First-principles data

Within DD-PBE0 on HSE06 geometries, Mn on Ti's site in rutile TiO2 (space group P42/mnm) (charge -2, spin 5/2, about D2h symmetry, nucleus: O with 2 Ti at 1.86 to 1.87 Å and 1 Mn at 2.07 Å, 2.07 Å from the atom with the most spin, mean of 2 alike) is found to have a ¹⁷O Fermi contact term of -7.09 MHz, a uniaxial hyperfine constant b of the oxygen-17 nucleus (A∥ = a + 2b) of -0.23 MHz, a nuclear quadrupole coupling constant of ¹⁷O of -1.65 MHz and an atomic spin population (Voronoi partitioning) of 0.023 electrons.
The Sr-Ta pair (SrHf–TaHf) in ferroelectric orthorhombic hafnium dioxide (charge 0, spin 1/2, about C1 symmetry, nucleus: O with 1 O at 2.08 Å and 4 Hf at 2.19 to 2.31 Å, 2.08 Å from the atom with the most spin) was studied in r2SCAN on HSE06 geometries (remark: this charge is never the stable one; the electron may be partly the host's own; in a test radical the isotropic part was over 25% off the all-electron value), where its ¹⁷O Fermi contact term equals -87.0 MHz and its uniaxial hyperfine constant b of the oxygen-17 nucleus (A∥ = a + 2b) equals -57.8 MHz.
Within HSE06, the Hf-vacancy pair (HfLa–VLa) in hexagonal lanthanum(III) oxide (space group P-3m1, No. 164) (charge -1, spin 1/2, about C1 symmetry, nucleus: O with 1 Hf at 2.09 Å, 1 O at 2.20 Å and 2 La at 2.41 to 2.56 Å, part of the defect, 2.2 Å from the atom with the most spin) (remark: this charge is never the stable one; not fully relaxed) is found to have a ¹⁷O Fermi contact term of -69.4 MHz, a uniaxial hyperfine constant b of the oxygen-17 nucleus (A∥ = a + 2b) of -72.9 MHz, a nuclear quadrupole coupling constant of ¹⁷O of -7.20 MHz, an asymmetry parameter of the electric-field-gradient (EFG) tensor of 0.22, an atomic spin population (Voronoi partitioning) of 0.462 electrons and a PAW-sphere s spin population of the atom of 0.012 electrons.
Ge on Zr's site next to Mg on Zr's site in monoclinic ZrO2 (space group P21/c) (charge -1, spin 1/2, about C1 symmetry, nucleus: O with 1 Ge at 1.85 Å and 1 Zr at 2.16 Å, with the most spin) was studied in DD-PBE0 on HSE06 geometries (remark: this charge is never the stable one), where its ¹⁷O Fermi contact term equals -49.7 MHz, its uniaxial hyperfine constant b of the oxygen-17 nucleus (A∥ = a + 2b) equals -92.9 MHz, its nuclear quadrupole coupling constant of ¹⁷O equals 9.10 MHz and its atomic spin population (Voronoi partitioning) equals 0.583 electrons.
The N-N pair (NO–NO) in tetragonal germanium oxide (charge +1, spin 1/2, about C1 symmetry, nucleus: O with 3 Ge at 1.87 to 1.92 Å, 2.46 Å from the atom with the most spin) was studied in DD-PBE0 on HSE06 geometries (remark: this charge is never the stable one), where its ¹⁷O Fermi contact term equals 1.30 MHz, its uniaxial hyperfine constant b of the oxygen-17 nucleus (A∥ = a + 2b) equals -11.0 MHz, its nuclear quadrupole coupling constant of ¹⁷O equals 7.18 MHz and its atomic spin population (Voronoi partitioning) equals 0.058 electrons.
A Tc atom occupying a Ga lattice site in InGaZnO₄ (space group P2/m, monoclinic) (Ga and Zn ordered in rows, charge +1, spin 3/2, about Cs symmetry, nucleus: O with 1 Tc at 1.89 Å and 2 Zn at 2.02 Å, 1.89 Å from the atom with the most spin) was studied in HSE06, where its ¹⁷O Fermi contact term equals -2.73 MHz, its uniaxial hyperfine constant b of the oxygen-17 nucleus (A∥ = a + 2b) equals 5.84 MHz, its nuclear quadrupole coupling constant of ¹⁷O equals -5.37 MHz, its asymmetry parameter of the electric-field-gradient (EFG) tensor equals 0.53, its atomic spin population (Voronoi partitioning) equals 0.136 electrons and its PAW-sphere s spin population of the atom equals 0.001 electrons.
Within HSE06, the Li-Sn pair (LiGa–SnGa) in beta-gallia (charge 0, spin 1/2, on the Ga site with 6 O at a mean 2.00 Å and the Ga site with 6 O at a mean 2.00 Å, about C1 symmetry, nucleus: O with 2 Ga at 1.90 to 2.05 Å and 1 Li at 2.15 Å, with the most spin) is found to have a ¹⁷O Fermi contact term of -50.5 MHz, a uniaxial hyperfine constant b of the oxygen-17 nucleus (A∥ = a + 2b) of -132 MHz, a nuclear quadrupole coupling constant of ¹⁷O of -14.4 MHz, an asymmetry parameter of the electric-field-gradient (EFG) tensor of 0.50, an atomic spin population (Voronoi partitioning) of 0.896 electrons and a PAW-sphere s spin population of the atom of 0.013 electrons.
Within r2SCAN on HSE06 geometries, the Mg-Zn pair (MgAl–ZnAl) in corundum (aluminium oxide) (charge +1, spin 3/2, about C1 symmetry, nucleus: O with 3 Al at 1.87 to 2.06 Å and 1 Mg at 2.33 Å, with the most spin) (remark: in a test radical the isotropic part was over 25% off the all-electron value) is found to have a ¹⁷O Fermi contact term of -26.1 MHz and a uniaxial hyperfine constant b of the oxygen-17 nucleus (A∥ = a + 2b) of -31.2 MHz.